DFT results

| formula | symmetry | system | method | remark | result |
|---|---|---|---|---|---|
| CdP2 | Pna21 | -0.5% uniaxial strain along [010] | DFT-r2SCAN | - | longest Cd–X distance (X = first-shell neighbor) 2.612 angstrom; mean strain normal to the load axis 0.163 % |
| Sc3Mn2Zn | P4/mmm | - | DFT-r2SCAN | doubtful | G_VRH 42.77 GPa; E_VRH 105.7 GPa; C11 100.6 GPa; C12 51.56 GPa; C13 47.71 GPa; C33 103.3 GPa |
| ZnCd4SSe4 | #44 | shear strain of +4.5% between the [100] and [010] directions | DFT-PBEsol | - | frequency of the lowest Γ-point optical mode (negative values denote imaginary frequencies) 33.56 cm-1 |
| Sc4Co | #87 | +1% (100) biaxial strain | DFT-PBEsol | - | mean atomic volume 20 A^3/atom |
| Mg4N2Se | #63 | - | DFT-PBEsol | - | calculated minimum direct energy gap 1.034 eV |
| Ta3TiV2C6 | #156 | - | DFT-r2SCAN | - | average DOS within approximately ±0.4 eV of the Fermi level 0.389 states/eV per atom |
| Mg2Cd3SSe4 | #160 | -1.5% (0001) biaxial strain | r²SCAN+D3(BJ) | - | calculated minimum direct energy gap 1.568 eV |
| RbKTl2Br2Cl2 | #10 | - | DFT-HSE06 | - | mean atomic volume 37 A^3/atom |
| HfTiSi | #139 | - | DFT-r2SCAN | - | bulk resistivity at room temperature 34 uOhm cm |
| ScCdAg2 | #99 | - | r²SCAN+SOC | - | ΔEf -0.2 eV atom⁻¹ |
| Sn3Si2Ge | Imm2 | -1% biaxial strain in the (001) plane | DFT-HSE06 | - | longest Si–X distance (X = first-shell neighbor) 2.598 angstrom; strain component in the direction normal to (001) 0.828 % |
| LaRh2Si2C | #139 | - | DFT-HSE06 | without LO-TO splitting | highest optical phonon frequency at Γ 1050 cm-1 |
| CsRbV2P4 | F-43m | - | optB88-vdW | - | polycrystalline Poisson's ratio ν (Hill average) 0.476; polycrystalline longitudinal sound velocity 4.172 km s⁻¹; isotropic aggregate VS 0.898 km s⁻¹; θD from elastic constants 95.45 K |
| GaSiSb | #164 | - | DFT-PBEsol | - | C33 133.2 GPa; C44 33.18 GPa; polycrystalline Poisson's ratio ν (Hill average) 0.256; empirically predicted hardness HV 5.288 GPa; polycrystalline longitudinal sound velocity 4.735 km s⁻¹; isotropic aggregate VS 2.711 km s⁻¹ |
| Li2AuCu3 | #123 | - | DFT (LDA) | doubtful: it includes the strain energy of another functional's geometry | ΔEf 0.0 eV atom⁻¹ |
| CoCuPd8 | #65 | under an applied pressure of 9 GPa | SevenNet-0 (machine-learned potential) | - | frequency of the lowest Γ-point optical mode (negative values denote imaginary frequencies) 87.33 cm-1 |
| Ba3Au2Zn2As4 | #164 | - | BEEF-vdW | - | G_VRH 27.30 GPa; E_VRH 68.48 GPa; C11 90.52 GPa; C12 33.16 GPa; C13 24.23 GPa; C33 76.78 GPa |
| Ta2CoAl3 | #166 | under an applied pressure of 10 GPa | DFT-PBEsol | - | mean atomic volume 14 A^3/atom |
| YMnPb | #194 | - | MACE-MPA-0 (machine-learned potential) | - | G_VRH 37.19 GPa; E_VRH 93.40 GPa; C11 137.6 GPa; C12 58.12 GPa; C13 36.54 GPa; C33 73.57 GPa |
| MgPt5 | #65 | - | DFT-r2SCAN | - | mean atomic volume 15 A^3/atom |
| CoPtSe4 | #10 | ε_[010] = -1.5%, uniaxial | rVV10 | - | mean atomic volume 20 A^3/atom |
| KTaF6 | R-3 | - | DFT-PBEsol | - | bulk modulus B 15 GPa |
| TiRu2PtAl2 | #65 | - | PBEsol+DMFT | - | largest persistent d-electron local moment in the paramagnet 0.066 μ_B; maximum instantaneous local moment of a d shell 1.526 μ_B |
| Sc3SiTe2 | #71 | - | DFT-PBEsol | - | average DOS within approximately ±0.2 eV of the Fermi level 0.392 states/eV per atom; G_VRH 43.57 GPa; E_VRH 109.0 GPa; polycrystalline Poisson's ratio ν (Hill average) 0.251; polycrystalline longitudinal sound velocity 5.093 km s⁻¹; isotropic aggregate VS 2.939 km s⁻¹ |